Computed values

With DFT (PBEsol), we obtain for S substituting for Cl in MgCl2 (space group P42/mnm) (under -1% of biaxial strain in the (001) plane, 1 in 16) a net spin magnetic moment per cell of 1 μB and a max. atomic spin moment m$_{s}$ of 0.447 μB.
With DFT (PBEsol), we obtain for Ag substituting for Zn in Mg4ZnO5 (space group R-3m) (1 in 4) a net spin magnetic moment per cell of 1.001 μB and a max. atomic spin moment m$_{s}$ of 0.414 μB.